DFT results

r²SCAN run on L12 Al3Sc(111) / 4 atomic planes of rock-salt TiN(001) / L12 Al3Sc(111) junction, lowest layer first, 2D unit cells matched 3:10:3, largest strain 2.3%, close-packed atomic rows parallel, two aligned leads (remark: an idealized interface) finished: net Bader charge per area of the lower Al3Sc = 1.0 e/nm², net Bader charge per area of the TiN = -2.0 e/nm², net Bader charge per area of the upper Al3Sc = 1.0 e/nm²
r²SCAN run on L12 Al3Sc(111) / Si-terminated fluorite NiSi2(111) junction, lower crystal first, 3:7 ratio of surface cells, max. strain 0.3%, 11° between close-packed directions of adjacent crystals (remark: an idealized interface) finished: net Bader charge per area of the lower Al3Sc = 6.1 e/nm², net Bader charge per area of the upper NiSi2 = -6.1 e/nm²